First-principles data

Compound; Symmetry; Case; Theory; Remark; Total magnetic moment per atom [Bohr magnetons per atom]; observed
Ni3GdB; Pm-3m, #221; -; revPBE; -; 1.52; -
BaB2CrO6; R-3, #148; -; r2SCAN; -; 0.20; -
Sr2ZrRuO6; C2/m; -1.5% uniaxial strain along [100]; PBEsol; -; 0.20; -
RuCo5Ni; Cm; -2.4% uniaxial strain along [010]; PBE; -; 1.23; -
W2CrKO8; C2/m, #12; -; r2SCAN; -; 0.25; -
TlMnNa2F7; Ima2, #46; -; r2SCAN; -; 0.00; -
CrMoSb4; P2/m, #10; -1.5% biaxial strain in the (001) plane; PBEsol; -; 0.00; -
RuPbSr2O6; I4/m, #87; -; PBE; -; 0.25; -
BaMnAsBi; I4/mmm, #139; -; PBE+U; -; 0.00; -
CrCuK3O4; Cmcm, #63; -; r2SCAN; -; 0.44; -
NbVO4; I-4m2, #119; -2.25% uniaxial strain along [001]; r2SCAN; -; 0.33; -
Ni4PtCo4Fe3; Pmm2, #25; -; PBEsol; -; 1.43; -
Ge2VSbTe5; P3m1, #156; -1.6% biaxial strain in the (0001) plane; HSE06; -; 0.24; -
VNb4TaN6; P4/mmm, #123; at 10 GPa; TPSS; -; 0.08; -
Cu2CoPt; R3m, #160; -; optB88-vdW; -; 0.46; -
Co3Nb3Ge2Si; P-62m, #189; -3% biaxial strain in the (10-10) plane; r2SCAN; -; 0.25; -
AuCo3La2Si4; P-4m2, #115; -; PBE; -; 0.22; -
FeLaO3; Pnma, #62; +2.25% biaxial strain in the (010) plane; PBEsol; -; 0.60; unstrained FeLaO3 (orthorhombic perovskite, Pnma): saturation moment per atom = 0.0088 μB (single crystal, in a saturating field, weak ferromagnetic moment of canted antiferromagnet, bulk)
In2Co21B6; Fm-3m, #225; -; PBE; -; 0.74; -
Mn2CoNi; Pmmm; +2% biaxial strain in the (001) plane; PBEsol; -; 0.00; -
BiPtHo; F-43m, #216; -; WC; not the ground state; 1.26; -
Cr2SeTe; P-3m1, #164; -; PW91; -; 2.00; -
Al3MnNi4; Im-3m, #229; -; PBEsol; -; 0.49; -
InNiAuMn; P-43m, #215; -; PBE; -; 0.99; -
NbCr4N5; Immm, #71; -; r²SCAN+rVV10; -; 1.06; -
FeCO3; R-3c, #167; at 5 GPa; LAK; -; 0.80; -
Fe2SeTe; C222; -; PBEsol; -; 0.00; -
Fe3Si; Pm-3m; -; PBEsol; -; 1.51; Fe3Si (D0_3 (AlFe3 type), Fm-3m): saturation moment per atom = 1.21 μB (6.5 K)
MnS2; Pnnm; -0.75% uniaxial strain along [100]; PBEsol; -; 0.00; -
CdMnCl4; -; sheet, +1.2% biaxial strain in its plane; PW91; -; 0.83; -
MnPdFe2; P3m1, #156; +2% biaxial strain in the (0001) plane; rVV10; "not the ground state; doubtful"; 0.66; -
PtMnMgO4; Imma, #74; -; PBE+U; -; 0.00; -